The recoil ejection of H2O from the surface of rearranged form of amorphous Al2O3 with OH (kick along the outward normal to the group H2O as a whole, which has 1 O-Al bond to the surface and whose O lies 1.98 Å below the highest atom, 1.11 nm² cell at 0 K, one trajectory after a recoil of 1.923 eV) was studied in r²SCAN molecular dynamics (remark: may be off, as the trajectory didn't conserve energy well; a learned potential made the glass), where its greatest force pulling the H2O back equals 2.16 eV/Å, its rise of the H2O at the greatest force equals 0.55 Å, its angle of its flight from the normal (as the H2O comes clear) equals 30 degrees, its kinetic energy of its lateral motion (as the H2O comes clear) equals 0.04 eV, its kinetic energy of its rotation and vibration (as the H2O comes clear) equals 0.00 eV and its kinetic energy of the slab (as the H2O comes clear) equals 0.45 eV.
The recoil ejection of H2O from the surface of amorphous HfO2 with 6.7 OH per nm², then modified (added HF: 6.7 per nm²) (single trajectory, 1.017 eV kick to the whole H2O along the outward normal, not covalently bound, H topmost, 1.19 nm² surface cell at 0 K) was studied in r²SCAN molecular dynamics (remark: may be off, as the trajectory didn't conserve energy well; a learned potential made the glass), where its greatest force pulling the H2O back equals 0.56 eV/Å, its rise of the H2O at the greatest force equals 0.61 Å, its angle of its flight from the normal (as the H2O comes clear) equals 15 degrees, its kinetic energy of its lateral motion (as the H2O comes clear) equals 0.02 eV, its kinetic energy of its rotation and vibration (as the H2O comes clear) equals 0.01 eV and its kinetic energy of the slab (as the H2O comes clear) equals 0.04 eV.